Q: What does LC-ωPBE-D3(BJ)/SMD//B3LYP-D4 give for rupture of the Si–O bond of Si(OSiH3)(OH)2-OSiH3 (a molecular model of SiO2) on water attack assisted by 1,2-diaminoethane in aqueous medium (1 M etchant, 3 more waters treated explicitly, associative channel) (remark: this method missed its lab check; the change with temperature is unreliable)?
A: The base-10 logarithm of the per-bond Eyring rate in s⁻¹ at 80 °C and an etchant concentration of 1 mol L⁻¹ is 3.2.

Q: What does RPBE ΔSCF on r²SCAN+rVV10 geometries give for a C atom (bonded to 3 H and S) of intact adsorbed MeSO3H on clean TiN(100) (adsorbate coverage of 0.86 per nm²) (remark: its lab check passed, but had no case like this; at best metastable, as a reacted form is lower)?
A: The C 1s binding energy (referenced to the Fermi level, calibrated to one measured line) is 287.24 eV.

Task: estimate the rev-vdW-DF2 result for the (110) surface of PdAl (P213) (outer planes as cut: Pd/AlPd/Al/Al at depths of 0.0/0.7/1.4/1.8 Å) (remark: not checked against measurements).
Answer: E_surf 1.9 J/m²

Task: estimate the PBEsol on r²SCAN+rVV10 geometries result for C substituting for N at the 180° domain wall on (21-30) in wurtzite AlN (IDB* with kinks 2.5 u.c. apart, migration step = shift of the existing kinks, q = -1, A_wall = 82 Å² per defect) (remark: not checked against measurements; uncorrected for its images' field, which can attract the wall).
Answer: defect–wall interaction energy, with attraction counted as positive 0.008 eV and absolute value of the defect energy difference between the two domains 0.000 eV

Task: estimate the r2SCAN result for a Ga atom (neighbours O at 1.88, 1.89 and 1.90 Å; H at 1.54 Å; nearest metal Ga at 3.01 Å; 1.54 Å from the defect) at an O vacancy holding two H (charge 0; as two H on metals; the missing O was bonded to 1 In, 1 Ga and 2 Zn; nearest metals Zn at 1.7 Å, Ga at 1.9 Å, Zn at 2.3 Å, In at 2.4 Å and Zn at 3.5 Å) in amorphous InGaZnO_x (In/Ga/Zn molar ratio 1/3/2) (remark: not checked against measurements; a learned potential made the glass; with the core hole its sign may differ).
Answer: Ga 1s BE shift (initial state only) vs. mean Ga BE of the defect-free film 0.73 eV and initial-state Ga 1s core-level binding energy shift relative to the same atom in the defect-free structure 0.15 eV

Task: estimate the PBE0-D3(BJ) result for gaseous POCl3.
Answer: molecular dipole 2.46 D, HOMO eigenvalue -9.48 eV, calculated frontier orbital energy gap 7.48 eV, zero-point vibrational energy 25.8 kJ mol⁻¹, S°(298 K) 325 J/(mol K) and calculated harmonic wavenumber of the strongest IR absorption band 594 cm^-1

Task: estimate the B2GP-PLYP-D3(BJ)//ωB97X-D3(BJ) result for the gas-phase dissociative ionization e⁻ + SeMe(NHMe) → SeMe⁺ + NHMe + 2 e⁻ (remark: not checked against measurements).
Answer: reaction threshold energy from thermochemistry at 0 K 10.99 eV

Q: What does PBEsol give for a single Ru adatom on the Ru/Mo(110) surface alloy with 25% Ru in the top layer (remark: not checked against measurements; the added element's arrangement is assumed)?
A: The hopping diffusion barrier E_hop along the lowest-barrier direction is 0.884 eV.